Simulation summary

formula & symmetry & system & method & result \\
\hline
cubic Zn3Ga10As4Te12 & No. 218 & - & HSE & calculated Eg 1.21 eV \\
TiSeS & P63mc & - & r2SCAN+rVV10 & ΔHf -1.27 eV per atom \\
monoclinic LiPr2SbO6 & No. 14 & (011) surface plane & r²SCAN & specific surface energy 1.08 J/m2 \\
orthorhombic MgZr8Al2Pb3SnN4 & No. 31 & - & r²SCAN & crystal density 7.42 g/cm3; energy above the convex hull of competing phases 90 meV atom⁻¹; cohesion energy 5.47 eV per atom; N(EF) 0.38 per eV per atom \\
rhombohedral Lu6Y4Te15 & No. 167 & - & r2SCAN+D4 & B0 50 GPa \\
Ca2ScO3 & I4/mmm & - & r²SCAN & ΔHf -3.13 eV per atom \\
BaLuAgTe3 & Cmcm & - & r2SCAN+rVV10 & crystal density 7.10 g/cm3; cohesion energy 4.34 eV per atom \\
orthorhombic CsK3Mg4F12 & No. 63 & - & r2SCAN+rVV10 & shear modulus of elasticity 40 GPa; tensile modulus 101 GPa \\
tetragonal MgCdSn2As4 & No. 82 & - & HSE & calculated Eg 0.78 eV \\
orthorhombic Li2GaRhTi2O8 & No. 19 & - & r²SCAN & ΔHf -2.48 eV per atom \\
monoclinic InGa3Se5 & No. 5 & - & r2SCAN+rVV10 & magnetization M 0.00 Bohr magnetons per atom \\
monoclinic Na2H4TeO6 & No. 12 & - & HSE & calculated Eg 5.03 eV \\